First-principles data

Cu in Fm-3m, solute Mg on the (111) surface, unreconstructed, with the B step (close-packed, with a triangular microfacet), on the vicinal (332) surface with terraces 11.7 Å wide, one Mg per 7.6 Å of step, with Mg in place of a step-edge Cu atom; DFT (PBEsol); height relative to the unrelaxed step edge: 0.18 Å; in-plane offset Δx from the unrelaxed step edge in the step-down direction: 0.18 Å; shortest magnesium-copper distance: 2.61 Å